First-principles data

At the DFT (PBEsol) level, GaAuTe2 (#122) shows a shear modulus (Hill average) of 20.57 GPa, a Young's modulus (Hill average) of 54.96 GPa, an elastic constant C11 of 73.98 GPa, an elastic constant C12 of 47.91 GPa, an elastic constant C13 of 47.18 GPa and an elastic constant C33 of 70.96 GPa. According to r2SCAN meta-GGA, ScAgTe2 (P3m1) has a shear modulus (Hill average) of 15.04 GPa, a Young's modulus (Hill average) of 41.07 GPa, an elastic constant C11 of 73.81 GPa, an elastic constant C12 of 34.55 GPa and an elastic constant C13 of 40.22 GPa. According to PET-MAD-S 1.6 (machine-learned potential), SrCaSb (I4/mmm) has a shear modulus (Hill average) of 26.52 GPa, a Young's modulus (Hill average) of 63.90 GPa, an elastic constant C11 of 64.93 GPa, an elastic constant C12 of 21.04 GPa, an elastic constant C13 of 17.05 GPa and an elastic constant C33 of 86.35 GPa. At the rVV10 level, NiCl2 (nickelous chloride) (#14) (same cell size and shape as PdCl2) shows a shear modulus (Hill average) of 9.81 GPa, a Young's modulus (Hill average) of 24.00 GPa and a Poisson's ratio (Hill average) of 0.224. According to MACE-MPA-0 (machine-learned potential), Ta5Cr (P-3m1) has a shear modulus (Hill average) of 49.19 GPa, a Young's modulus (Hill average) of 136.8 GPa, an elastic constant C11 of 271.5 GPa, an elastic constant C12 of 184.3 GPa, an elastic constant C13 of 173.5 GPa and an elastic constant C33 of 273.4 GPa. According to EAM (force field), Ag2Co (#139) has a shear modulus (Hill average) of 47.02 GPa, a Young's modulus (Hill average) of 125.9 GPa, an elastic constant C11 of 208.0 GPa, an elastic constant C12 of 73.23 GPa, an elastic constant C13 of 113.5 GPa and an elastic constant C33 of 160.1 GPa. According to SevenNet-0 (machine-learned potential), MgLa3N (Pmmm) has a shear modulus (Hill average) of 10.77 GPa, a Young's modulus (Hill average) of 29.49 GPa, a Poisson's ratio (Hill average) of 0.370, a longitudinal speed of sound in a polycrystal of 3.110 km/s, a transverse speed of sound in a polycrystal of 1.414 km/s and an elastic Debye temperature of 156.2 K. According to PET-MAD-S 1.6 (machine-learned potential), AgFr2Cl6 (#225) has a shear modulus (Hill average) of 7.50 GPa, a Young's modulus (Hill average) of 20.52 GPa, an elastic constant C11 of 31.83 GPa, an elastic constant C12 of 23.06 GPa, an elastic constant C44 of 10.74 GPa and a Poisson's ratio (Hill average) of 0.368. According to MACE-MPA-0 (machine-learned potential), Nb4C5 (#87) has a shear modulus (Hill average) of 112.2 GPa, a Young's modulus (Hill average) of 284.2 GPa, an elastic constant C11 of 344.9 GPa, an elastic constant C12 of 72.01 GPa, an elastic constant C13 of 146.5 GPa and an elastic constant C33 of 450.5 GPa. According to PET-OMAD-S+D3(BJ) (machine-learned potential), Bi2Sc2Sb2Se9 (#8) has a shear modulus (Hill average) of 23.12 GPa, a Young's modulus (Hill average) of 58.61 GPa and a Poisson's ratio (Hill average) of 0.267. According to MACE-MPA-0 (machine-learned potential), BaScP2O8 (P-3m1) has a shear modulus (Hill average) of 30.83 GPa, a Young's modulus (Hill average) of 80.09 GPa, an elastic constant C11 of 127.0 GPa, an elastic constant C12 of 59.43 GPa, an elastic constant C13 of 38.79 GPa and an elastic constant C33 of 87.19 GPa. According to SevenNet-l3i5 (machine-learned potential), BaSrRh2O6 (P3m1) has a shear modulus (Hill average) of 12.61 GPa, a Young's modulus (Hill average) of 35.22 GPa, an elastic constant C11 of 103.5 GPa, an elastic constant C12 of 45.80 GPa, an elastic constant C13 of 29.32 GPa and an elastic constant C33 of 97.25 GPa.